First-principles data

compound & symmetry & functional & remark & result \\
\hline
SrCa4(PO4)3F & P63 & r²SCAN shifted to the HSE06 gap & - & direct absorption edge (α = 1 μm⁻¹) 8.23 eV; computed absorption onset relative to the band gap 0.75 eV; direct absorption edge (α = 10 μm⁻¹) 8.55 eV; direct absorption coefficient at 589 nm 0.00 per μm; limiting efficiency of a 0.5-micrometre-thick solar cell based on the direct absorption spectrum 0.0 % \\
Ca4Ag3Bi8 & P-4m2 & r²SCAN+rVV10 & - & nearest-neighbour Ag–Bi distance 2.83 Å; nearest-neighbour Ca–Ag distance 3.18 Å; nearest-neighbour Bi–Bi distance 3.27 Å; nearest-neighbour Ca–Bi distance 3.31 Å \\
AgHfO5V & C2/c & r²SCAN & - & band gap pressure coefficient -28.1 meV/GPa; computed bandgap volume deformation potential α_V 1.17 eV; B 41.9 GPa \\
CaPt3Ge2 & C2/m & r²SCAN & - & formation energy per atom -0.8 eV per atom \\
RuSiV6 & Pm-3 & r²SCAN & - & average volume per atom 13 Å3/atom \\
Sc2Co12As7 & P-6 & r²SCAN & - & fractional change in magnetic moment per fractional change in volume 1.02; B 173 GPa \\
La2NiO6Ti & R-3 & r²SCAN+U & - & energy above hull (E_hull) 7 meV atom⁻¹; mass density 6.59 g/cm^3 \\
Cl6KPuV & P-31c & r²SCAN+U+rVV10 & - & absolute local spin moment on Pu including SOC 4.57 μ_B; absolute local spin moment on V including SOC 2.49 μ_B; net spin moment with SOC 7.85 μB per formula unit \\
AgCl6NaSn2 & R3 & r²SCAN+rVV10 & - & nearest-neighbour Ag–Cl distance 2.62 Å; nearest-neighbour Sn–Cl distance 2.63 Å; nearest-neighbour Na–Cl distance 2.70 Å \\
Cu3KTe2 & C2/m & r²SCAN & - & mass density 5.70 g/cm^3 \\
Sc3Pd7Si4 & C2/m & r²SCAN & - & L* value 78; CIELAB red-green coordinate a* -2; b* (CIELAB color) 4; CIE 1976 a,b chroma 4 \\
B3CsGeO7 & Pna2_1 & r²SCAN & - & energy above hull (E_hull) 0.0 meV atom⁻¹; cohesive energy 5.99 eV per atom; mass density 3.51 g/cm^3 \\
FeO12V5 & P1 & r²SCAN+U & - & band gap pressure coefficient -22.6 meV/GPa; computed bandgap volume deformation potential α_V 1.54 eV; computed slope of the minimum direct gap vs. ln(V/V_0) 1.08 eV; fractional change in magnetic moment per fractional change in volume -0.08; B 68.0 GPa \\
AlGa2Rh3 & P4/mmm & r²SCAN & - & optical absorption per unit volume of a small spherical particle in water between 400 and 700 nm 16 μm²/μm³; optical absorption per unit volume of a small spherical particle in water between 700 and 1350 nm 7.5 μm²/μm³ \\
LiMoO7P2 & P2_1 & r²SCAN+U & - & nearest-neighbour P–O distance 1.51 Å; nearest-neighbour Li–O distance 1.96 Å; nearest-neighbour Mo–O distance 2.09 Å \\
Ga4Ir2ScY & Amm2 & r²SCAN & - & K_0 119 GPa \\
MnB2 (manganese diboride) & Pmmn & r²SCAN & - & manganese 3d density of states at the Fermi energy per eV per manganese atom 0.53; boron 2p density of states at the Fermi energy per eV per boron atom 0.042 \\
B2BaO6Y & R-3 & r²SCAN & metallic, and in good metals electrons carry most of the heat & K/μ 2.82; compressional wave velocity 5.35 km s⁻¹; transverse elastic wave velocity v_t 2.62 km s⁻¹; average sound speed v_avg 2.95 km s⁻¹; T_Debye 361 K; minimum lattice thermal conductivity κ_min 1.0 W/mK \\
Br3Gd5O10Se2 & C2/m & HSE06 & - & computed smallest direct gap 5.05 eV \\
Ca4PdSn8 & Pmm2 & r²SCAN & - & plasma frequency 4.30 eV; root-mean-square Fermi velocity 6.26 ×10⁵ m/s; λ × ρ_0 18.0 ×10⁻¹⁶ Ω m²; minimum plasma energy ħω_p 2.96 eV; max. plasma freq. 5.14 eV; ρ_0λ along the best axis 12.7 ×10⁻¹⁶ Ω m² \\
AcAgCl6Cs2 & Fm-3m & r²SCAN+rVV10 & - & m_e* 0.39 m_e \\
Cl4Cs2V & I4/mmm & r²SCAN+U+rVV10 & - & formation energy per atom -2.0 eV per atom \\
Cl4F2IrRb2 & C2/m & r²SCAN+rVV10 shifted to the HSE06 gap & - & computed absorption onset relative to the band gap 0.16 eV; direct absorption edge (α = 10 μm⁻¹) 1.88 eV; direct absorption coefficient at 589 nm 1.3 per μm; limiting efficiency of a 0.5-micrometre-thick solar cell based on the direct absorption spectrum 12.5 % \\
Al3Ge2PdY3 & P-62m & r²SCAN & - & 450 nm reflectance 53 %; 550 nm reflectance 48 %; 633 nm reflectance 51 %; 650 nm reflectance 51 % \\